Calculated properties

Compound & System & Method & Remark & Result \\
\hline
amorphous InZnO_x (In/Zn = 1/5) & In atom (neighbours O at 2.09, 2.12, 2.16, 2.24, 2.35 and 2.44 Å; nearest metal Zn at 3.07 Å), defect-free, quenched sample 6 & r²SCAN & not checked against measurements; a learned potential made the glass & ΔEB(In 1s, initial state) with respect to the pristine-film In average 0.01 eV \\
amorphous In-Ga-Zn oxide (In:Ga:Zn = 3:1:1) & In atom (bonded to 6 O; 3.45 Å from the defect) at an O vacancy (charge +2; the missing O was bonded to 3 In and 1 Zn; nearest metals In at 2.2 Å, In at 2.4 Å, Zn at 2.7 Å, In at 2.7 Å and Zn at 2.9 Å) & r²SCAN & not checked against measurements; a learned potential made the glass; without the cell's charged background, about 0.2 eV higher per unit of positive charge; with the core hole its sign may differ & ΔEB(In 1s, initial state) with respect to the pristine-film In average -0.10 eV; initial-state In 1s core-level binding energy shift relative to the same atom in the defect-free structure 0.12 eV \\
amorphous In-Ga-Zn-O (In:Ga:Zn = 10:1:1) & In atom (bonded to 5 O; 2.94 Å from the defect) at an O vacancy (charge +2; the missing O was bonded to 3 In and 1 Zn; nearest metals In at 2.0 Å, Zn at 2.2 Å, In at 2.2 Å, In at 2.9 Å and Zn at 3.1 Å) & r²SCAN & not checked against measurements; a learned potential made the glass; includes a lasting rearrangement of the glass; without the cell's charged background, about 0.2 eV higher per unit of positive charge; with the core hole its sign may differ & ΔEB(In 1s, initial state) with respect to the pristine-film In average 0.62 eV; initial-state In 1s core-level binding energy shift relative to the same atom in the defect-free structure 0.26 eV \\
amorphous InZnO_x (In/Zn = 5/1) & In atom (bonded to 6 O; 3.68 Å from the defect) at an O vacancy holding one H (charge +1; as H on metal; the missing O was bonded to 1 In and 2 Zn; nearest metals Zn at 1.8 Å, Zn at 1.9 Å, In at 2.0 Å, In at 3.2 Å and In at 3.7 Å) & r²SCAN & not checked against measurements; a learned potential made the glass; without the cell's charged background, about 0.2 eV higher per unit of positive charge; with the core hole its sign may differ & ΔEB(In 1s, initial state) with respect to the pristine-film In average 0.15 eV; initial-state In 1s core-level binding energy shift relative to the same atom in the defect-free structure 0.06 eV \\
amorphous InZnO_x (In/Zn = 2/1) & In atom (bonded to 5 O; to 6 O without the defect; 3.78 Å from the defect) at an O vacancy holding one H (charge +1; as H on metal; the missing O was bonded to 3 In and 1 Zn; nearest metals In at 2.1 Å, Zn at 2.4 Å, In at 2.6 Å, In at 2.7 Å and In at 3.0 Å) & r²SCAN & not checked against measurements; a learned potential made the glass; includes a lasting rearrangement of the glass; without the cell's charged background, about 0.2 eV higher per unit of positive charge; with the core hole its sign may differ & ΔEB(In 1s, initial state) with respect to the pristine-film In average -0.27 eV; initial-state In 1s core-level binding energy shift relative to the same atom in the defect-free structure 0.15 eV \\
amorphous In-Zn oxide (In:Zn = 1:2) & In atom (bonded to 5 O and 1 H; to 6 O without the defect; 2.10 Å from the defect) at an O vacancy holding two H (charge +2; as one H on metal and a hydroxyl; the missing O was bonded to 1 In and 3 Zn; nearest metals Zn at 1.9 Å, Zn at 2.0 Å, In at 2.2 Å, Zn at 2.2 Å and Zn at 2.8 Å) & r²SCAN & not checked against measurements; a learned potential made the glass; without the cell's charged background, about 0.2 eV higher per unit of positive charge; with the core hole its sign may differ & ΔEB(In 1s, initial state) with respect to the pristine-film In average 0.71 eV; initial-state In 1s core-level binding energy shift relative to the same atom in the defect-free structure 0.34 eV \\
amorphous In-Ga oxide (In:Ga = 2:1) & In atom (bonded to 7 O; 2.75 Å from the defect) at interstitial H (charge -1; as a hydroxyl; nearest metals Ga at 2.3 Å, In at 2.4 Å, In at 2.5 Å, In at 2.7 Å and In at 2.8 Å) & r²SCAN & not checked against measurements; a learned potential made the glass; it may ionize in a larger cell; metals trap two of the electrons, and in HSE06 such forms are almost never as stable as charge +1; without the cell's charged background, about 0.2 eV higher per unit of positive charge; with the core hole its sign may differ & ΔEB(In 1s, initial state) with respect to the pristine-film In average 0.55 eV; initial-state In 1s core-level binding energy shift relative to the same atom in the defect-free structure 0.33 eV \\
amorphous form of InGaZnO4 & In atom (bonded to 5 O; 3.78 Å from the defect) at an O vacancy holding one H (charge -1; as H on metal; the missing O was bonded to 1 In and 2 Ga; nearest metals Ga at 1.7 Å, Ga at 1.8 Å, In at 2.4 Å, Zn at 2.8 Å and Zn at 3.2 Å) & r²SCAN & not checked against measurements; a learned potential made the glass; metals trap two of the electrons, and in HSE06 such forms are almost never as stable as charge +1; without the cell's charged background, about 0.2 eV higher per unit of positive charge; with the core hole its sign may differ & ΔEB(In 1s, initial state) with respect to the pristine-film In average -0.10 eV; initial-state In 1s core-level binding energy shift relative to the same atom in the defect-free structure 0.07 eV \\
amorphous InGaO_x (In/Ga = 1/1) & In atom (with a share of the trapped electrons; neighbours O at 2.10, 2.13, 2.15 and 2.18 Å; nearest metal In at 2.93 Å; 1.54 Å from the defect) at an O vacancy with one H 3.7 Å away (charge -1; as H on metal; the missing O was bonded to 1 In and 2 Ga; the metals nearest to the vacant site are In at 1.5 Å, In at 2.0 Å, In at 2.4 Å, In at 3.3 Å and Ga at 3.3 Å) & r²SCAN & not checked against measurements; a learned potential made the glass; it may ionize in a larger cell; metals trap two of the electrons, and in HSE06 such forms are almost never as stable as charge +1; without the cell's charged background, about 0.2 eV higher per unit of positive charge; with the core hole its sign may differ & ΔEB(In 1s, initial state) with respect to the pristine-film In average 0.07 eV; initial-state In 1s core-level binding energy shift relative to the same atom in the defect-free structure 0.28 eV \\
amorphous form of In2O3 & In atom (bonded to 6 O; to 5 O without the defect; 2.88 Å from the defect) at interstitial H (charge -1; as a hydroxyl; nearest metals In at 2.6 Å, In at 2.7 Å, In at 2.7 Å, In at 2.7 Å and In at 2.9 Å) & r²SCAN & not checked against measurements; a learned potential made the glass; it may ionize in a larger cell; metals trap two of the electrons, and in HSE06 such forms are almost never as stable as charge +1; without the cell's charged background, about 0.2 eV higher per unit of positive charge; with the core hole its sign may differ & ΔEB(In 1s, initial state) with respect to the pristine-film In average 0.06 eV; initial-state In 1s core-level binding energy shift relative to the same atom in the defect-free structure 0.02 eV \\
amorphous InGaO_x (In/Ga = 1/2) & In atom (with a share of the trapped electrons; neighbours O at 2.09, 2.13, 2.15, 2.59 and 2.64 Å; nearest metal Ga at 2.57 Å; 3.07 Å from the defect) at an O vacancy holding one H (charge -1; as H on metal; the missing O was bonded to 1 In and 3 Ga; nearest metals Ga at 1.4 Å, Ga at 2.0 Å, Ga at 2.3 Å, In at 3.1 Å and Ga at 3.3 Å) & r²SCAN & not checked against measurements; a learned potential made the glass; metals trap two of the electrons, and in HSE06 such forms are almost never as stable as charge +1; without the cell's charged background, about 0.2 eV higher per unit of positive charge; with the core hole its sign may differ & ΔEB(In 1s, initial state) with respect to the pristine-film In average 0.09 eV; initial-state In 1s core-level binding energy shift relative to the same atom in the defect-free structure -0.05 eV \\
amorphous In-Zn oxide (In:Zn = 1:1) & In atom (bonded to 5 O; 3.36 Å from the defect) at an O vacancy holding one H (charge -1; as H on metal; the missing O was bonded to 1 In and 2 Zn; nearest metals Zn at 1.8 Å, In at 2.4 Å, Zn at 2.4 Å, In at 3.4 Å and Zn at 3.7 Å) & r²SCAN & not checked against measurements; a learned potential made the glass; it may ionize in a larger cell; metals trap two of the electrons, and in HSE06 such forms are almost never as stable as charge +1; without the cell's charged background, about 0.2 eV higher per unit of positive charge; with the core hole its sign may differ & ΔEB(In 1s, initial state) with respect to the pristine-film In average -0.09 eV; initial-state In 1s core-level binding energy shift relative to the same atom in the defect-free structure -0.12 eV \\
amorphous InGaO_x (In/Ga = 3/1) & In atom (bonded to 6 O; 3.88 Å from the defect) at an O vacancy (charge 0; the missing O was bonded to 2 In and 2 Ga; nearest metals Ga at 1.7 Å, In at 2.3 Å, Ga at 2.4 Å, In at 2.5 Å and Ga at 3.5 Å) & r²SCAN & not checked against measurements; a learned potential made the glass; the structure isn't a minimum in HSE06; it may ionize in a larger cell; with the core hole its sign may differ & ΔEB(In 1s, initial state) with respect to the pristine-film In average 0.14 eV; initial-state In 1s core-level binding energy shift relative to the same atom in the defect-free structure 0.09 eV \\
amorphous In-Ga-Zn-O (In:Ga:Zn = 3:1:2) & In atom (bonded to 6 O; 3.83 Å from the defect) at an O vacancy holding one H (charge -1; as H on metal; the missing O was bonded to 1 In and 2 Zn; nearest metals Zn at 1.8 Å, In at 1.9 Å, Zn at 1.9 Å, In at 3.1 Å and Ga at 3.5 Å) & r²SCAN & not checked against measurements; a learned potential made the glass; it may ionize in a larger cell; metals trap two of the electrons, and in HSE06 such forms are almost never as stable as charge +1; without the cell's charged background, about 0.2 eV higher per unit of positive charge; with the core hole its sign may differ & ΔEB(In 1s, initial state) with respect to the pristine-film In average -0.21 eV; initial-state In 1s core-level binding energy shift relative to the same atom in the defect-free structure 0.03 eV \\
amorphous In-Ga-Zn-O (In:Ga:Zn = 2:1:3) & In atom (bonded to 5 O; to 4 O without the defect; 3.63 Å from the defect) at interstitial H (charge -1; as H on metal; nearest metals Zn at 1.7 Å, Zn at 1.7 Å, Zn at 2.5 Å, Zn at 2.7 Å and In at 3.0 Å) & r²SCAN & not checked against measurements; a learned potential made the glass; usually not the lowest form at this charge; includes a lasting rearrangement of the glass; without the cell's charged background, about 0.2 eV higher per unit of positive charge; with the core hole its sign may differ & ΔEB(In 1s, initial state) with respect to the pristine-film In average 0.66 eV; initial-state In 1s core-level binding energy shift relative to the same atom in the defect-free structure -0.08 eV \\